crystal; space group; system; experimental value; method; formation energy per atom [eV atom⁻¹]
Tl₃Zr₄Te₅; P-6m2; no spin; -; r²SCAN+rVV10; -0.77
Th3As2Se; Immm; -; -; PBEsol; -1.47
AgMg₈Cd₇Te₁₆; Pm; -; -; r2SCAN; -0.76
CuGa₃O₅; C2/m; -; -; r²SCAN+U+rVV10; -1.91
thallium(I) sulfide; P-3m1; -; Tl2S (R-3): formation enthalpy = -97.1 kJ/mol (298 K); r²SCAN+rVV10; -0.40
AgGa₅S₈; P-42m; -; -; r²SCAN+rVV10; -0.75
NaCa₂SmS₄; Cmmm; -; -; r2SCAN; -2.29
SnB6; P3m1; -; -; r2SCAN; 0.08